Compound; Symmetry; System; Theory; Remark; Result
As4Se3; R-3m; -; r2SCAN+D3(BJ); -; E_f -0.06 eV atom⁻¹
ZrSn2Ga; I4/mmm; -; OFR2; -; "density of states within about 0.2 eV of the Fermi energy 0.693 states/eV per atom; mean magnitude of the group velocity on the Fermi surface 4.459 10⁵ m/s"
PbHfAlNaO6; R3; -; HSE; -; "calculated density 7.476 g/cm3; ⟨d_NN⟩ 1.990 Å; cell parameter a 5.306 Å; length of lattice vector c 14.53 Å; average distance from Pb to its 6 nearest neighbors 2.182 Å; average distance from Hf to its 6 nearest neighbors 2.090 Å"
AlIn2GaN4; Cmmm; on the lattice of ScIn2AlN4; r²SCAN; without LO-TO splitting; ω_max(Γ) 637 cm-1
Hf4O2AsTe; P-6m2; -; GGA-PBEsol; -; K_0 148 GPa
BiIn2AgS2; I-4m2; -; DFT-LDA; -; average volume per atom 27.5 A^3/atom
RuIrW2; P4/mmm; -; r²SCAN; without LO-TO splitting; ω_max(Γ) 219 cm-1
KC2O2; C2/m; on the lattice of RbC2O2; TASK; -; theoretical bandgap energy 3.42 eV
Al2Cu2Zn2ZrHf; P-4m2; -; rev-vdW-DF2; -; density of states within about 0.2 eV of the Fermi energy 0.308 states/eV per atom
Fe4Ga4SiGe; C2/m; -; HSE; not the ground state; average volume per atom 15.2 A^3/atom
ZnLi2GeTe4; I-42m; -; GGA-PBEsol; -; average volume per atom 28.7 A^3/atom
In8TaHf3; I4/mmm; -; HSE03; -; theoretical bandgap energy 0.00 eV
Sc2Y2Si2N; I4/mmm; on the lattice of Y2Sc2Ge2N; r²SCAN; -; "phonon-limited basal-plane resistivity at 300 K 98.84 μΩ cm; phonon-limited resistivity along the c axis at 300 K 156.2 μΩ cm; electron-phonon coupling parameter 0.610; 300 K electron mean free path 2.030 nm"
ScYCSe; P63mc; -; PET-MAD-S 1.6 (machine-learned potential); -; "Voigt–Reuss–Hill shear modulus 75.93 GPa; E_VRH 181.7 GPa; elastic tensor component C11 195.4 GPa; elastic tensor component C12 53.18 GPa; elastic tensor component C13 45.43 GPa; elastic tensor component C33 220.1 GPa"
Al6HfY; P-6m2; -; DFT-LDA; -; density of states within about 0.2 eV of the Fermi energy 0.298 states/eV per atom
Cu3MoN4; Pmn21; -; r²SCAN; -; E_f 0.28 eV atom⁻¹
Zn3HgS2Se2; Pm; -; PET-MAD-S 1.6 (machine-learned potential); -; average volume per atom 22.7 A^3/atom
AgW2Ta2; I4/mmm; on the lattice of Ta2W2Ru; HSE; -; lowest ω_opt(Γ) (< 0 if imaginary) 110.7 cm-1
V4WRu; P4/mmm; -; OFR2; -; density of states within about 0.2 eV of the Fermi energy 0.621 states/eV per atom
Al4AuPt; P4/mmm; -; LAK; doubtful; density of states within about 0.4 eV of the Fermi energy 0.366 states/eV per atom
caesium hexafluoroosmate(V); R-3; +3% uniaxial strain along [1-100], other dimensions held; HSE; -; lowest ω_opt(Γ) (< 0 if imaginary) 12.29 cm-1
PdCu2; P-3m1; -; HSE; -; "density of states within about 0.2 eV of the Fermi energy 0.296 states/eV per atom; mean magnitude of the group velocity on the Fermi surface 9.639 10⁵ m/s"
ZnCdCs2F6; Fm-3m; -; GGA-PBEsol; -; lowest ω_opt(Γ) (< 0 if imaginary) 79.41 cm-1
Ga2RhIn3; Immm; on the lattice of Mg3RhGa2; MACE-MPA-0 (machine-learned potential); "doubtful: it relaxed to a cell whose proportions differ from the given one's by over 8%; without LO-TO splitting"; ω_max(Γ) 231 cm-1
Al2GaCuLa; Imm2; -; GGA-PBEsol; -; "lowest ω_opt(Γ) (< 0 if imaginary) 87.30 cm-1; electron-phonon coupling parameter 0.244; 300 K electron mean free path 14.08 nm"
RhPt4Au4; I4/mmm; -; BEEF-vdW; -; E_f 0.08 eV atom⁻¹
AlGaCdZnCa; C2; -; r²SCAN; -; average distance from Cd to its 5 nearest neighbors 2.723 Å
RhAgCdH6; F-43m; -; GGA-PBEsol; -; "hole effective mass (harmonic mean over directions) 0.761 m_e; Voigt–Reuss–Hill shear modulus 4.61 GPa; E_VRH 13.58 GPa; elastic tensor component C11 100.1 GPa; elastic tensor component C12 74.81 GPa"
Sn2ZnY; P4/nmm; +0.5% biaxial strain in the (001) plane; MACE-MPA-0 (machine-learned potential); -; average volume per atom 23.6 A^3/atom
Ir2MoMg; P4/mmm; -; HSE12s; -; theoretical bandgap energy 0.00 eV
Cu4Pt; I4/m; -; PET-OMAD-S (machine-learned potential); -; average volume per atom 12.2 A^3/atom
MoOBr2I2; C2/m; -0.75% biaxial strain in the (001) plane; rVV10; without LO-TO splitting; ω_max(Γ) 488 cm-1